A sulfur–zinc divacancy in zinc-blende ZnS [F-43m, #216] (charge -2, atom: S with 3 Zn at 2.26 Å, 2.2 Å from the defect) was studied in PBEsol ΔSCF on r2SCAN geometries (remark: such values missed their lab check, which had only other elements), where its S 2p binding energy shift with respect to the pristine bulk equals -1.48 eV.

Within HSE06, Sr replacing Bi in tellurobismuthite (bismuth telluride) (remark: this method missed its lab check) is found to have a highest thermodynamically stable charge state of 0.00 e and a minimum stable charge q_min of -1 e.

The removal of one surface atom as Zr(g) on ZrN(100) slab, initially bare, with H surface coverage of 7.2 atoms per square nanometre (periodic surface cell, 0.84 nm² in area) was studied in RPBE//r2SCAN+rVV10 (remark: not checked against measurements; a rebuilt layer, which a real surface needn't reach; an upper bound), where its lowest removal energy found among the sites, with any ligands supplied by the surface equals 7.87 eV.

the reaction HfCp(NH)Cl2* → HfCp(NH)Cl* + Cl* on Hf/N-terminated HfN(100) was studied in RPBE//rev-vdW-DF2 (remark: this method puts whole depositions too far uphill), where its reaction energy at infinite separation of the adsorbed species equals -0.46 eV.

Within r2SCAN+rVV10 on r2SCAN geometries, an interstitial Pt impurity in hydrogenated silicon nitride dielectric (amorphous SiN:H, [H] = 20 at.%) (charge state +2, E_F at midgap, averaged over the lowest-energy site of each cell) (remark: not checked against measurements; the glass is a bond-switching model; the glass settled further in some cells; charge or spin leaves the guest in some cells) is found to have an E_sol vs. bulk Pt of 3.47 eV and an E_sol (ref. free Pt atom) of -2.64 eV.

Within HISS, oxygen vacancy near the a-Y2O3/a-SiO2 interface (d = 3.7 Å from interface 1 into a-Y2O3, local coordination 3 × Y) (remark: one site in one model; a lower structure may be missing; the same calculation in HSE06 missed its lab check) is found to have an effective U for charge state +1 of 0.33 eV.

Within RPBE//r2SCAN+rVV10, the etch step (*Si)2(*SiH)Si(NH2) + HBr(g) → (*Si)(*SiH)SiBr(NH2) + *SiH (HBr breaking the Si-Si back bond) on dimerized Si(100)-(2×1) with one NH2 at the same end of every dimer in the row and one H at the opposite end (simulation box with 1.18 nm² in-plane area) (remark: not checked against measurements; a proton is already shared or passed in the adsorbed state) is found to have a binding energy of the reactant to the surface (negative if bound) of -0.50 eV.

gaseous Zr(SiMe3)(OMe)3⁺ (doublet, cation of: trimethoxo(trimethylsilyl)zirconium) was studied in ωB97X-D3(BJ), where its ZPE equals 6.444 eV.

C replacing N next to Sc replacing Al in wurtzite aluminum nitride [P63mc, #186] (charge 0, spin 1/2, about C3v symmetry, nucleus: Al with 4 N at 1.88 to 1.89 Å, 4.24 Å from the atom with the most spin, mean of 6 alike) was studied in HSE06 (remark: the isotropic part lacks core polarization), where its isotropic component of the aluminum-27 hyperfine interaction equals 0.55 MHz and its b(²⁷Al) = (A_∥ − A_iso)/2 equals 0.47 MHz.

The band of the Si-O stretch of OH bonded to Si (mixed with the motion of the slab's own bonds; the higher in wavenumber of 2 such; 4 modes per cell) at the reacting site before the step O-H* + O-MoOCl3* → (O)2MoOCl2* + HCl (earlier: MoOCl4 binds at O-H and loses Cl as HCl) on amorphous SiO2 surface model (OH coverage = 4.1 nm⁻²) (computational cell 1.5 nm² in area) was studied in rev-vdW-DF2 (remark: such values missed their lab check in r2SCAN+rVV10; one small patch, and a learned potential made the glass), where its intensity-weighted centroid of the harmonic frequencies equals 993 cm⁻¹.

Within r2SCAN, an O atom (bonded to 3 In and 1 Ga; 3.25 Å from the defect) at an O vacancy with one H 6.8 Å away (charge +1; as H on metal; the missing O was bonded to 2 In, 1 Ga and 1 Zn; the metals nearest to the vacant site are Zn at 1.9 Å, In at 1.9 Å, Ga at 2.3 Å, In at 2.5 Å and In at 3.4 Å) in amorphous InGaZnO_x (In/Ga/Zn molar ratio 3/2/1) (remark: such values missed their lab check; a learned potential made the glass; includes a lasting rearrangement of the glass) is found to have a C_Q (e²qQ/h) of ¹⁷O of 1.96 MHz and a quadrupolar asymmetry parameter η_Q of 0.70.

Zn on Sn's site in rutile SnO2 [P42/mnm] (charge 0, spin 1, about C2v symmetry, nucleus: Sn with 6 O at 1.99 to 2.16 Å, 2.16 Å from the atom with the most spin, mean of 2 alike) was studied in r2SCAN on HSE06 geometries (remark: a lower, rearranged state exists), where its integrated spin magnetization in the atom's Voronoi volume equals -0.007 electrons.

Al replacing Si next to P replacing Si in zircon-type hafnium silicate (charge +1, spin 1/2, about Cs symmetry, nucleus: Al with 4 O at 1.70 to 1.81 Å, part of the defect, 1.81 Å from the atom with the most spin) was studied in PBEsol on HSE06 geometries, where its integrated spin magnetization in the atom's Voronoi volume equals -0.005 electrons.

Within PBEsol, a single P atom adsorbed on Pt(100) (remark: not checked against measurements) is found to have an E_b of the adatom relative to the free atom (negative = bound) of -7.088 eV.

An ordered alloy with Be on 1 of 16 Ge sites in Ge [Fd-3m] (neutral Ge15Be cell of symmetry F-43m, in shear on (111) along [11-2], other stresses relaxed) was studied in r2SCAN, where its ε_⊥ (normal to the slip plane) at shear strain γ = 21% equals -0.3 %, its ε_⊥ (normal to the slip plane) at shear strain γ = 24.5% equals -0.2 %, its ε_⊥ (normal to the slip plane) at shear strain γ = 28% equals -0.1 %, its ε_⊥ (normal to the slip plane) at shear strain γ = 31.5% equals -0.3 %, its ε_⊥ (normal to the slip plane) at shear strain γ = 35% equals -0.4 % and its ε_⊥ (normal to the slip plane) at shear strain γ = 38.5% equals -0.5 %.

a free-standing (001) slab of antipolar orthorhombic (Pbca) ZrO2 with 6 cation layers (Miller indices referred to a 10.1 × 5.3 × 5.1 Å cell, NH substituted for O, 2 per 53 Å² surface cell on each side) was studied in r2SCAN+rVV10 (remark: not checked against measurements), where its layer-averaged cation Bader charge (cation layer 1 from the surface, mean of top and bottom) equals 2.54 e, its layer-averaged cation Bader charge (cation layer 2 from the surface, mean of top and bottom) equals 2.65 e and its layer-averaged cation Bader charge (cation layer 3 from the surface, mean of top and bottom) equals 2.68 e.

A Ga atom (bonded to 4 O at 1.79 to 1.88 Å) (the higher in coupling of 2 such) in amorphous gallium zinc oxide with an atomic Ga:Zn ratio of 1:5 (pristine structure from quench run 5) was studied in r2SCAN with semicore states (remark: such values missed their lab check; a learned potential made the glass), where its ⁷¹Ga NMR quadrupolar coupling parameter C_Q equals 17.5 MHz.

N on O's site next to interstitial H in cubic Y2O3 [Ia-3] (charge +1, spin 1/2, about C1 symmetry, nucleus: O with 4 Y at 2.25 to 2.34 Å, 3.02 Å from the atom with the most spin) was studied in DD-PBE0 on HSE06 geometries (remark: this charge is never the stable one), where its isotropic ¹⁷O hyperfine constant A_iso equals -2.45 MHz, its ¹⁷O anisotropic hfi parameter (A∥ − a)/2 equals -2.80 MHz, its ¹⁷O C_Q equals -1.08 MHz and its integrated spin magnetization in the atom's Voronoi volume equals 0.015 electrons.

Within PBEsol + non-self-consistent spin-orbit coupling on rescaled r2SCAN geometries, a free-standing (111) nanofilm (thickness 3.11 nm) of iridium [Fm-3m, #225] (14 layers of atoms, upper face decorated with ordered nitrogen adatoms (7.8 nm⁻²), J ∥ [10-1], T = 300 K) (remark: not checked against measurements) is found to have a ballistic electrical conductance per unit width with a rigid -0.2 eV shift of the Fermi level of 53.8 G₀/nm, a ballistic electrical conductance per unit width with a rigid -0.1 eV shift of the Fermi level of 54.4 G₀/nm, a ballistic electrical conductance per unit width with a rigid +0.1 eV shift of the Fermi level of 53.2 G₀/nm and a ballistic electrical conductance per unit width with a rigid +0.2 eV shift of the Fermi level of 52.3 G₀/nm.

Within PBEsol on rescaled r2SCAN geometries, interstitial C paired with Ni substituting for Mo in molybdenum [Im-3m, #229] (108 atoms in the defect-free supercell) (remark: not checked against measurements; the interaction reaches far, so further shells and periodic images may matter; only an order of magnitude, with no vibrational entropy) is found to have a log₁₀ K_eq for the pairing reaction X + Y ⇌ XY at 100 °C (dilute limit, concentrations normalized per host atom) of 16.0 and a log₁₀ K_eq for the pairing reaction X + Y ⇌ XY at 400 °C (dilute limit, concentrations normalized per host atom) of 9.0.

Within RPBE on rescaled rev-vdW-DF2 geometries, Zn_Si in NiSi(010) (Ni/Si-terminated, site depth 3.3 Å) (lattice parameters b < a < c) (remark: the same calculation in rev-vdW-DF2 missed its lab check on pure metals) is found to have a Zn_Si defect formation energy with chemical potentials from solid Zn and solid Si of 0.61 eV and a segregation energy relative to the equivalent site 5.0 Å below the surface (negative if this site is favored) of -0.07 eV.

Within rev-vdW-DF2, the sublimation Li2(C11H25N2Si)2(s) → Li2(C11H25N2Si)2(g) (C11H25N2Si has SMILES CC(C)[N-][Si](C)(C)CN1CCCCC1) (molecular solid, space group: C2/c, formula units per primitive cell: 2) (remark: this method missed its lab check on differences between like compounds; this functional's sublimation energies depend on the pseudopotentials) is found to have an electronic sublimation energy (no vibrational corrections) of 155.9 kJ/mol, an enthalpy of sublimation at 298 K, estimated as the static sublimation energy minus 2RT of 150.9 kJ/mol, an energy required to separate the crystal into isolated molecules frozen at their crystal geometry of 160.5 kJ/mol and an energy of the gas-phase optimised molecule relative to the isolated molecule in its crystal conformation of -4.6 kJ/mol.

Within r2SCAN+rVV10, a freestanding (001)-oriented film of θ-phase Al2O3 (C2/m, 6 cation layers thick) (indexed using lattice constants 11.8 × 2.9 × 5.6 Å, uncoated, variable-cell relaxation in plane, as-cut area basis) (remark: not checked against measurements) is found to have an algebraically smaller principal in-plane strain from the bulk lattice, tensile positive of -1.94 %, a higher principal in-plane strain relative to the bulk lattice, positive if tensile of 0.84 % and an energy released on relaxing the in-plane lattice parameters of 6.7 meV per cation.

the fourth transition state in the aqueous cleavage of the Hf-N bond of Hf(OH)3-NHHf(OH)3 (a cluster model of the oxidised surface of a nitride of Hf) by H2O2 (keeping its O-O bond) (3 further explicit waters, etchant at 1 mol/L, a path on which the metal first binds the new group; at this point: Hf-N breaks) was studied in ωB97M-V/SMD//B3LYP-D4, where its Hf-N Wiberg bond order (bond to the leaving group) equals 0.06, its IAO atomic charge at the Hf centre equals 1.73 e and its IAO atomic charge on the departing N atom equals -0.97 e.